r2SCAN predicts that CdZn3Be4Se8 in Pm, no. 6 has a ΔH_f of -0.8 eV atom⁻¹.

r2SCAN gives TlCuZrS3 in Cmcm, no. 63 a ΔH_f of -1.2 eV atom⁻¹.

r2SCAN predicts that famatinite-type Ga0.75Al0.25As has a ΔH_f of -0.5 eV atom⁻¹.

HSE06 gives In4Ga2O9 in Cmcm a ΔH_f of -1.7 eV atom⁻¹.

r2SCAN predicts that cubic strontium germanate has a ΔH_f of -2.4 eV atom⁻¹.

r2SCAN+U gives PbCu6MnW8O32 in P1, no. 1 a ΔH_f of -1.8 eV atom⁻¹.

r2SCAN+rVV10 gives YInTe2 in R-3m, no. 166 a ΔH_f of -1.1 eV atom⁻¹.

r2SCAN predicts that Ni7GaO12 in R3, no. 146 has a ΔH_f of -1.2 eV atom⁻¹.

r2SCAN+U predicts that Sr2TaMoO6 in I4/m has a ΔH_f of -3.1 eV atom⁻¹.

HSE06 gives Ga2Al5IrO12 in P-1 a ΔH_f of -2.5 eV atom⁻¹.

r2SCAN+rVV10 predicts that uranium nitride in R-3m, no. 166 has a ΔH_f of -1.6 eV atom⁻¹. When UN (Fm-3m) is measured, the formation enthalpy is -290 kJ/mol (298.15 K).

HSEsol predicts that chalcopyrite MgGeSb2 has a ΔH_f of -0.1 eV atom⁻¹.